DFT results

Compound & Space group & System & Functional & Result \\
\hline
TaW2Mo & Imm2 & (010) surface, 11.2 Å film & EAM (force field) & surface energy σ 2.33 J m-2 \\
MgRuAs & P4/nmm & - & HSE06 & mean density of states in a window of roughly ±0.4 eV centred on E_F 0.385 states/eV per atom \\
NbRu3Ni2Al4 & Amm2 & (010) surface, 8.4 Å film & HSE06 & theoretical band-gap energy 0.00 eV \\
Sr2TlSbO6 & R-3 & Al substituting for Tl, 1 in 4 & PBEsol & substitutional energy -5.76 eV \\